{"compound": "Ga-Zn-O in the amorphous phase (Ga:Zn at. ratio 5:1)", "system": "Ga atom (with a share of the trapped electrons; neighbours O at 1.88, 1.92 and 1.94 Å; nearest metal Ga at 2.41 Å; 3.23 Å from the defect) at interstitial H (charge -1; as a hydroxyl; nearest metals Ga at 2.3 Å, Ga at 2.4 Å, Ga at 2.4 Å, Ga at 2.9 Å and Ga at 3.0 Å)", "method": "r2SCAN meta-GGA", "remark": "not checked against measurements; a learned potential made the glass; metals trap two of the electrons, and in HSE06 such forms are almost never as stable as charge +1; without the cell's charged background, about 0.2 eV higher per unit of positive charge; with the core hole its sign may differ", "initial-state Ga 1s binding-energy shift (relative to its element's mean in the defect-free film) [eV]": -0.20, "initial-state Ga 1s binding-energy shift (relative to the same atom without the defect) [eV]": -0.26}
{"compound": "monoclinic Ga2O3", "system": "Al-Ga pair (Al_Ga–Ga_i), defect charge +1, Ga site with CN = 4, host d(Ga–O) = 1.84–1.87 Å", "method": "r2SCAN meta-GGA", "remark": "such values missed their lab check", "initial-state O 1s binding-energy shift from the perfect crystal (one atom 1.4 Å from the defect's centre, the lower in value of 2 sorts there) [eV]": 0.09, "initial-state O 1s binding-energy shift from the perfect crystal (one atom 1.4 Å from the defect's centre, the higher in value of 2 sorts there) [eV]": 1.00, "initial-state O 1s binding-energy shift from the perfect crystal (mean over 4 atoms 2.6 Å from the defect's centre) [eV]": 0.15, "initial-state O 1s binding-energy shift from the perfect crystal (mean over 2 atoms 3.7 Å from the defect's centre) [eV]": 0.53, "initial-state O 1s binding-energy shift from the perfect crystal (one atom 4.2 Å from the defect's centre, the 3rd highest in value of 3 sorts there) [eV]": 0.16, "initial-state O 1s binding-energy shift from the perfect crystal (one atom 4.2 Å from the defect's centre, the 2nd highest in value of 3 sorts there) [eV]": 0.27}
{"compound": "low-density amorphous InGaZnO4 (5.24 g/cm³)", "system": "O atom (bonded to 1 Ga and 2 Zn; to 1 In, 1 Ga and 2 Zn without the defect; 2.41 Å from the defect) at interstitial H (charge -1; as a hydroxyl; nearest metals Ga at 2.4 Å, Zn at 2.5 Å, Ga at 3.1 Å, Ga at 3.6 Å and Zn at 3.6 Å)", "method": "HSE06 on r²SCAN geometries", "remark": "such values missed their lab check; a learned potential made the glass; it may ionize in a larger cell; metals trap two of the electrons, and in HSE06 such forms are almost never as stable as charge +1; includes a lasting rearrangement of the glass; the sign means little, as η is near 1", "quadrupole coupling C_Q of ¹⁷O [MHz]": -5.12}
{"compound": "gallium arsenide (GaAs)", "system": "S-Si pair (S_As–Si_As), charge 0, Cs symmetry, local vibrational mode: the 2nd highest of 3", "method": "RPBE at r²SCAN's lattice", "harmonic wavenumber (64-site cell, one k-point) [cm-1]": 407}